Simulation summary

Calculations on KLiLa5MoTc4O18 (space group P1) (transition: Curie) with HSE06 fit to orders, Monte Carlo yield a Curie point from an HSE06 fit to magnetic orderings of 548 K.
With HSE06 fit to orders, Monte Carlo, we obtain for rhombohedral iron molybdenum oxide (Fe$_3$MoO$_6$) (space group R$\bar{3}$, rhombohedral) (transition: Curie) a Curie point from an HSE06 fit to magnetic orderings of 680 K.
With HSE06 fit to orders, Monte Carlo, we obtain for triclinic zinc vanadium oxide (Zn$_2$V$_4$O$_9$) (space group P$\bar{1}$, triclinic) a Curie point from an HSE06 fit to magnetic orderings of 56 K.
Calculations on rhombohedral Cu3 O12 Pr1 Sc1 Tc3 (space group R-3) (transition: Curie) with HSE06 fit to orders, Monte Carlo yield a Curie point from an HSE06 fit to magnetic orderings of 196 K.
Calculations on Bi2NiMnO6 (space group C2/c) with HSE06 fit to orders, Monte Carlo yield a Curie point from an HSE06 fit to magnetic orderings of 142 K. Experiment gives Bi2NiMnO6 (C2) a Curie temperature of 140 K.
Calculations on Fe2TiO4 (space group C2/m) (transition: Curie) with HSE06 fit to orders, Monte Carlo yield a Curie point from an HSE06 fit to magnetic orderings of 47 K. Experimentally, Fe2TiO4 (spinel, Fd-3m) has a Curie temperature of 142 K.
With HSE06 fit to orders, Monte Carlo, we obtain for CrV3O8 (space group C2) (transition: Curie) a Curie point from an HSE06 fit to magnetic orderings of 87 K.